DFT results

r²SCAN gives Ni₂CuGa₂ in P4/mbm a mean imaginary part of the interband dielectric function from 800 to 2500 nm of 17.

r²SCAN gives Sc₆SbAs₅ in C2/m a mean imaginary part of the interband dielectric function from 800 to 2500 nm of 8.9.

r²SCAN predicts that LaPt₆Ge₃Si in P-6m2 has a mean imaginary part of the interband dielectric function from 800 to 2500 nm of 37.

r²SCAN gives YFeAl₅ in P4/mmm a mean imaginary part of the interband dielectric function from 800 to 2500 nm of 39.

r²SCAN gives Au₆ZnGa in P-1 a mean imaginary part of the interband dielectric function from 800 to 2500 nm of 52.

r²SCAN predicts that Sc₂ZnGa₃ in P3m1 has a mean imaginary part of the interband dielectric function from 800 to 2500 nm of 27.

r²SCAN gives YNiSi₂ in R-3m a mean imaginary part of the interband dielectric function from 800 to 2500 nm of 14.

r²SCAN gives BaMgAuGa₂ in Imm2 a mean imaginary part of the interband dielectric function from 800 to 2500 nm of 27.

r²SCAN gives Ti₂V₃Si₄ in P2₁/c a mean imaginary part of the interband dielectric function from 800 to 2500 nm of 40.

r²SCAN gives W₂Ga₂Al₇ in C2/m a mean imaginary part of the interband dielectric function from 800 to 2500 nm of 21.

r²SCAN predicts that Zr3Ni2RhGa3 in P-62m has a mean imaginary part of the interband dielectric function from 800 to 2500 nm of 25.

r²SCAN+rVV10 gives Y₄SnTe₂Se in P2/m a mean imaginary part of the interband dielectric function from 800 to 2500 nm of 8.8.

r²SCAN gives IrAl₂ in Pnma a mean imaginary part of the interband dielectric function from 800 to 2500 nm of 11.

r²SCAN predicts that Zr₃Rh₂Si₄ in C2/m has a mean imaginary part of the interband dielectric function from 800 to 2500 nm of 35.

r²SCAN predicts that MnNi₆Al in P4/mmm has a mean imaginary part of the interband dielectric function from 800 to 2500 nm of 33.

r²SCAN predicts that BaFe₂Ga₉ in P6/mmm has a mean imaginary part of the interband dielectric function from 800 to 2500 nm of 31.

r²SCAN predicts that ScVSi in P4/nmm has a mean imaginary part of the interband dielectric function from 800 to 2500 nm of 24.

r²SCAN+rVV10 gives BaZnBiAs in I4/mmm a mean imaginary part of the interband dielectric function from 800 to 2500 nm of 8.5.

r²SCAN+rVV10 predicts that AuSnTe3 in P-1 has a mean imaginary part of the interband dielectric function from 800 to 2500 nm of 18.

r²SCAN gives Pd₃Au₁₂Zn in P4/mmm a mean imaginary part of the interband dielectric function from 800 to 2500 nm of 21.

r²SCAN gives Pt₉Sn₂Bi in P4/mmm a mean imaginary part of the interband dielectric function from 800 to 2500 nm of 20.

r²SCAN predicts that ScNbRu₂ in Pmma has a mean imaginary part of the interband dielectric function from 800 to 2500 nm of 30.

r²SCAN gives Mg₂Rh₄Zn₂B in I4/mmm a mean imaginary part of the interband dielectric function from 800 to 2500 nm of 39.

r²SCAN predicts that Sc3MgIn4 in I4/mmm has a mean imaginary part of the interband dielectric function from 800 to 2500 nm of 30.

r²SCAN predicts that LaNiPdAl in P6₃mc has a mean imaginary part of the interband dielectric function from 800 to 2500 nm of 29.

r²SCAN gives ScPt₃ in P6₃/mmc a mean imaginary part of the interband dielectric function from 800 to 2500 nm of 36.

r²SCAN predicts that Zr₂Cu₂GeSiAs₂ in P-4m2 has a mean imaginary part of the interband dielectric function from 800 to 2500 nm of 27.

r²SCAN gives Y₂MnAgC in P4/mmm a mean imaginary part of the interband dielectric function from 800 to 2500 nm of 23.

r²SCAN predicts that Zr₃RuGa₃ in C2/m has a mean imaginary part of the interband dielectric function from 800 to 2500 nm of 35.

r²SCAN gives GdFe₄Al₈ in I4/mmm a mean imaginary part of the interband dielectric function from 800 to 2500 nm of 33.

r²SCAN predicts that Sc₂AlGe₂ in C2/m has a mean imaginary part of the interband dielectric function from 800 to 2500 nm of 34.

r²SCAN gives Sr2Cu4GeSb3 in P-4m2 a mean imaginary part of the interband dielectric function from 800 to 2500 nm of 23.